Simulation summary

crystal, system, theory, remark, result
amorphous SiO2 surface with an OH density of 4.1 nm⁻², "reaction OH* + BuNH2 → C4H10N* + H2O (BuNH2 = butylamine), A = 1.45 nm², P = 10 Pa", transition-state theory on ωB97M-V//r2SCAN+rVV10, r2SCAN+rVV10 missed its lab check on sticking probabilities; a lower path may exist; one patch of a glass that a learned potential made; the slab has a lower form, "log10 of the net rate per site in s⁻¹ at 150 °C, ignoring competing reactions -7.5; log10 of the net rate per site in s⁻¹ at 250 °C, ignoring competing reactions -6.0; log10 of the net rate per site in s⁻¹ at 350 °C, ignoring competing reactions -5.3; log10 of the net rate per site in s⁻¹ at 450 °C, ignoring competing reactions -4.8"
pristine Ru(0001), "reaction [C6H6N]* + Ru(cymene)(chd) → [C6H6N]Ru(cymene)* + chd (Ru(cymene)(chd) = (1,3-cyclohexadiene)(p-cymene)ruthenium) at a full inhibitor layer of aniline (bound by aniline → C6H6N* + ½ H2; 1.9 per nm²), A = 1.57 nm², P = 10 Pa", transition-state theory on optB88-vdW//r2SCAN+rVV10, "not checked against measurements; a spectator ligand has slipped on or left its metal; from a constrained structure, not a true saddle; with estimated vibrations", "log10 of the net rate per site in s⁻¹ at 150 °C, ignoring competing reactions -12.7; log10 of the net rate per site in s⁻¹ at 250 °C, ignoring competing reactions -10.7; log10 of the net rate per site in s⁻¹ at 350 °C, ignoring competing reactions -9.4"
"amorphous Si3N4, surface groups: 4.3 NH2/nm² + 4.3 NH/nm²", "reaction C5HF6O2* + H2O → Hhfac + OH* at a full inhibitor layer of hexafluoroacetylacetone (enol) (bound by Hhfac + NH2* → C5HO2F6* + NH3; 1.7 per nm²), A = 1.16 nm², P = 10 Pa", transition-state theory on ωB97M-V//r2SCAN+rVV10, r2SCAN+rVV10 missed its lab check on layers' densities and losses; its edge-sharing tetrahedra may be unusually reactive; one patch of a glass that a learned potential made; the slab has a lower form, "log10 of the net rate per site in s⁻¹ at 150 °C, ignoring competing reactions -12.5; log10 of the net rate per site in s⁻¹ at 250 °C, ignoring competing reactions -10.1; log10 of the net rate per site in s⁻¹ at 350 °C, ignoring competing reactions -8.5; log10 of the net rate per site in s⁻¹ at 450 °C, ignoring competing reactions -7.3"
pristine W(110), "reaction MoCl5 → MoCl4* + Cl* at a full inhibitor layer of pyrrole (bound by pyrrole → C4H4N* + ½ H2; 4.7 per nm²), A = 1.48 nm², P = 10 Pa", transition-state theory on r2SCAN+rVV10, "not checked against measurements; each molecule is taken to wait as the bound ion; from a constrained structure, not a true saddle; the adsorbed precursor is ionized, so this holds only at about one per cell; the product can fall back, so it assumes a further step that takes 1 s; the top may be a constrained point on the way into the layer; with estimated vibrations", "log10 of the net rate per site in s⁻¹ at 250 °C, ignoring competing reactions -11.2; log10 of the net rate per site in s⁻¹ at 400 °C, ignoring competing reactions -8.9; log10 of the net rate per site in s⁻¹ at 550 °C, ignoring competing reactions -7.5"
amorphous HfO2 surface with an OH density of 6.7 nm⁻², "reaction O-H* + HfCp(NMe2)3 → O-Hf(C5H5)(NMe2)2* + HNMe2 (HfCp(NMe2)3 = (cyclopentadienyl)tris(dimethylamido)hafnium) at a full inhibitor layer of acetic acid (bound by AcOH + OH* → C2H3O2* + H2O; 6.7 per nm²), less one molecule per cell,, A = 1.19 nm², P = 10 Pa", transition-state theory on rev-vdW-DF2//r2SCAN+rVV10, "not checked against measurements; a surface atom is drawn up, over an unknown barrier; from a constrained structure, not a true saddle; one patch of a glass that a learned potential made; other bonds change too; the separated products may be too high; the top may be a constrained point on the way into the layer; with estimated vibrations", "log10 of the net rate per site in s⁻¹ at 150 °C, ignoring competing reactions -29.7; log10 of the net rate per site in s⁻¹ at 250 °C, ignoring competing reactions -25.4; log10 of the net rate per site in s⁻¹ at 350 °C, ignoring competing reactions -22.5"
amorphous Al2O3 surface with an OH density of 7.2 nm⁻², "reaction BuPO3H2 → O2P(OH)Bu* + H* (by O-H scission; BuPO3H2 = butylphosphonic acid), A = 1.11 nm², P = 10 Pa", transition-state theory on rev-vdW-DF2//r2SCAN+rVV10, "this method missed its lab check on sticking probabilities; one patch of a glass that a learned potential made; other bonds change too; the product can fall back, so it assumes a further step that takes 1 s; the slab has a lower form; with estimated vibrations", "log10 of the net rate per site in s⁻¹ at 150 °C, ignoring competing reactions -2.1; log10 of the net rate per site in s⁻¹ at 250 °C, ignoring competing reactions -1.3; log10 of the net rate per site in s⁻¹ at 350 °C, ignoring competing reactions -0.8; log10 of the net rate per site in s⁻¹ at 450 °C, ignoring competing reactions -1.8"